Simulation summary

Zr–N bond scission by HF(aq) in the ZrF₃-NHZr(OH)₃ cluster model of an oxidized Zr nitride surface, 3 additional explicit H₂O, etchant at 1 mol L⁻¹, path starting with binding of the new group at the metal center
functional: LC-ωPBE-D3(BJ)/SMD//B3LYP-D4
remark: this method missed its lab check; the metal has fewer neighbors than in many solids, so may react far more easily than its film; the metal may hold too few waters; ωB97M-V's barriers on metals are below measured ones; forms with a further bridge, which can be much lower, were left out
ΔG‡(25 °C, largest rise from reactants or any earlier minimum): 64.2 kJ/mol
per-bond log10 TST rate (rate in s⁻¹) for 1 M etchant at T = 25 °C: 1.5

F⁻-induced Si–H bond scission in the SiGe model cluster Si(GeH₃)₂(OH)–H in water, extra explicit waters: 3, etchant: 1 M, mechanism: associative
functional: PBE0-D3(BJ)/SMD//B3LYP-D4
remark: this method missed its lab check; rough, as its top isn't a saddle
ΔG‡(25 °C, largest rise from reactants or any earlier minimum): 89.3 kJ/mol
per-bond log10 TST rate (rate in s⁻¹) for 1 M etchant at T = 25 °C: -2.8

hydrolytic cleavage of the Si–O bond in aqueous Si(OCH₂CH₃)₃-OCH₂CH₃, extra explicit H2O: 3, medium: pure water, mechanism: direct with no adduct, not the lowest path found
functional: r2SCAN-D4/SMD//B3LYP-D4
remark: this method missed its lab check
ΔG‡(25 °C, largest rise from reactants or any earlier minimum): 86.6 kJ/mol

H₃O⁺-promoted hydrolysis of the Si–N bond of the Si3N4 model cluster Si(NH₂)(OH)₂-N(SiH₃)₂ in water, extra explicit waters: 3, etchant: 1 M, mechanism: associative
functional: r2SCAN-D4/SMD//B3LYP-D4
remark: this method missed its lab check; ωB97M-V's Si-N barriers are far below those from measured etch rates
ΔG‡(25 °C, largest rise from reactants or any earlier minimum): 28.5 kJ/mol
per-bond log10 TST rate (rate in s⁻¹) for 1 M etchant at T = 25 °C: 7.8

Si(OH)F₂-H oxidation at the Si-H bond (oxidant: H₂O₂, solvent: water), 1 M etchant, +3 explicit H2O, multi-step oxidation
functional: ωB97M-V/C-PCM//B3LYP-D4
remark: this method missed its lab check
ΔG‡(25 °C, largest rise from reactants or any earlier minimum): 98.4 kJ/mol
per-bond log10 TST rate (rate in s⁻¹) for 1 M etchant at T = 25 °C: -4.4

H₃PO₄-induced splitting of the Si–N bond in a water-solvated silicon nitride cluster (Si(NHSiH₃)₂(OH)-NHSiH₃), 3 extra explicit H2O, [etchant] = 1 M, associative alternative to the lowest pathway found
functional: LC-ωPBE-D3(BJ)/SMD//B3LYP-D4
remark: this method missed its lab check; ωB97M-V's Si-N barriers are far below those from measured etch rates
ΔG‡(25 °C, largest rise from reactants or any earlier minimum): 49.8 kJ/mol

Si-Si bond cleavage in Si(OH)₃-SiH₃ (a cluster model of silicon) by HF₂⁻ in aqueous solution, 4 extra explicit H2O, [etchant] = 1 M, associative alternative to the lowest pathway found
functional: r2SCAN-D4/SMD//B3LYP-D4
remark: this method missed its lab check
ΔG‡(25 °C, largest rise from reactants or any earlier minimum): 50.4 kJ/mol

aqueous cleavage of the B-O bond of B(OH)2-OSi(OH)3 (a cluster model of borosilicate glass) by water (helped by acetic acid), 3 extra explicit H2O, [etchant] = 1 M, associative alternative to the lowest pathway found
functional: PBE0-D3(BJ)/SMD//B3LYP-D4
remark: this method missed its lab check
ΔG‡(25 °C, largest rise from reactants or any earlier minimum): 45.5 kJ/mol

hydrolytic cleavage of the silicon–nitrogen bond of the SiCN model compound Si(NH₂)₃-NHCH₃ facilitated by aqueous H₃PO₄, 3 extra explicit H2O, [etchant] = 1 M, associative alternative to the lowest pathway found
functional: ωB97M-V/SMD//B3LYP-D4
remark: this method missed its lab check; ωB97M-V's Si-N barriers are far below those from measured etch rates
ΔG‡(25 °C, largest rise from reactants or any earlier minimum): 54.9 kJ/mol

H₂PO₄⁻-mediated cleavage of the Si-O bond of Si(OH)₃-OH in water, extra explicit waters: 3, etchant: 1 M, mechanism: associative
functional: ωB97M-V/SMD//B3LYP-D4
remark: this method missed its lab check
ΔG‡(25 °C, largest rise from reactants or any earlier minimum): 58.6 kJ/mol
per-bond log10 TST rate (rate in s⁻¹) for 1 M etchant at T = 25 °C: 2.5
per-bond log_10(k_TST/L mol⁻¹ s⁻¹) at 25 °C in the dilute limit: 2.5

H₃PO₄-induced splitting of Si(NH₂)₃-N(CH₃)SiH₃ (SiCN model cluster) at its Si–N bond under aqueous conditions, extra explicit waters: 3, etchant: 1 M, mechanism: associative
functional: LC-ωPBE-D3(BJ)/SMD//B3LYP-D4
remark: this method missed its lab check; probably overstates the barrier, as another protonated group would leave first; ωB97M-V's Si-N barriers are far below those from measured etch rates
ΔG‡(25 °C, largest rise from reactants or any earlier minimum): 42.7 kJ/mol
per-bond log10 TST rate (rate in s⁻¹) for 1 M etchant at T = 25 °C: 5.3

the aqueous cleavage of the Si-N bond of Si(OH)3-NH2 (a cluster model of silicon nitride) by HF with H3O⁺, 3 further explicit waters, etchant at 1 mol/L, its parts already together, associative path
functional: LC-ωPBE-D3(BJ)/SMD//B3LYP-D4
remark: this method missed its lab check; ωB97M-V's Si-N barriers are far below those from measured etch rates
ΔG‡(25 °C, largest rise from reactants or any earlier minimum): 32.4 kJ/mol
log10(k_Eyring/s⁻¹) per bond at 25 °C with 1 mol/L pre-associated etchant: 7.1